Simulation summary

According to DFT (LDA), Y2Sc2AlInN6 (P2/m) (remark: doubtful: it includes the strain energy of another functional's geometry) has a mixing energy relative to YScInN3 and YScAlN3 in the P2/m structure of 53.13 meV/atom.